DFT results

We ran MACE-MPA-0 (machine-learned potential) on α′-Ag$_3$In (No. 221) and found that its lowest optical phonon at the zone centre (negative if imaginary) is 81.96 cm⁻¹. We ran PET-MAD-S 1.6 (machine-learned potential) on Sn$_2$Te$_2$SeS (No. 6) and found that its lowest optical phonon at the zone centre (negative if imaginary) is 59.03 cm⁻¹. When intermetallic AuCuCoSn (No. 156) is calculated with PBEsol, the lowest optical phonon at the zone centre (negative if imaginary) is 103.3 cm⁻¹. When Ga2AlAs3 (P3m1) (+0.8% biaxial strain in the (0001) plane) is calculated with PET-OMAD-S+D3(BJ) (machine-learned potential), the lowest optical phonon at the zone centre (negative if imaginary) is 51.51 cm⁻¹. When Cd2PCl (P3m1) is calculated with PBE+D4, the lowest optical phonon at the zone centre (negative if imaginary) is 30.04 cm⁻¹. When NaCl-type BaS (-1% uniaxial strain along [110]) is calculated with PW91, the lowest optical phonon at the zone centre (negative if imaginary) is 137.2 cm⁻¹. When MgZn2O3 (I-4m2) is calculated with SevenNet-l3i5 (machine-learned potential), the lowest optical phonon at the zone centre (negative if imaginary) is 117.7 cm⁻¹. We ran EAM (force field) on intermetallic Co$_3$Ag$_2$Cu (No. 156) and found that its lowest optical phonon at the zone centre (negative if imaginary) is 23.16 cm⁻¹. We ran PET-MAD-S 1.6 (machine-learned potential) on a two-dimensional (2D) nanosheet of SnBiSbS$_4$ and found that its lowest optical phonon at the zone centre (negative if imaginary) is 28.05 cm⁻¹. We ran PBE on TiSiO$_4$ (No. 216) and found that its lowest optical phonon at the zone centre (negative if imaginary) is 22.83 cm⁻¹, its mean electronic relative permittivity is 2.600, its long-wavelength refractive index (mean over directions) is 1.612 and its birefringence (extraordinary less ordinary index) is 0.000. We ran PET-OMat-S+D3(BJ) (machine-learned potential) on CsRbMnH$_6$ (cesium rubidium manganese hydride) (No. 216) (on the lattice of CsKMnH6) and found that its lowest optical phonon at the zone centre (negative if imaginary) is 68.79 cm⁻¹. We ran r2SCAN on delafossite CuInO$_2$ (No. 166) (+1.6% biaxial strain in the (11-20) plane) and found that its lowest optical phonon at the zone centre (negative if imaginary) is 123.5 cm⁻¹.